Computed values

α-cristobalite SiO2(101) with 4.9 Q³ silanols/nm², C atom (in C11H13Hf; bonded to H, 2 C and Hf; one of 10 alike) of the adsorbed product of the step O-H* + HfCp2Me2 → O-Hf(C5H5)2Me* + CH4, areal coverage of 0.61 per square nanometer | r²SCAN ΔSCF on r²SCAN+rVV10 geometries (remark: not checked against measurements; the product may have lower forms) | core-level C 1s binding-energy shift (relative to C bonded to H, 2 C and Hf in gaseous HfCp2Me2) 0.01 eV | initial-state part of the C 1s shift (relative to C bonded to H, 2 C and Hf in gaseous HfCp2Me2) 0.58 eV | final-state (screening) part of the C 1s shift (relative to C bonded to H, 2 C and Hf in gaseous HfCp2Me2) -0.57 eV